{"formula": "HgCrO4", "sg": "Cmcm", "case": "(011) surface, no spin", "xc": "r2SCAN+rVV10", "surface formation energy [J m⁻²]": 0.42}
{"formula": "Y2SnTe", "sg": "R-3m", "case": "(10-14) surface", "xc": "r2SCAN", "surface formation energy [J m⁻²]": 0.60}
{"formula": "BeAl2Te4", "sg": "I-4", "case": "(102) surface", "xc": "r2SCAN", "surface formation energy [J m⁻²]": 0.47}
{"formula": "(311) Ca6ZrS8 surface", "sg": "Fm-3m", "xc": "r2SCAN", "surface formation energy [J m⁻²]": 0.89}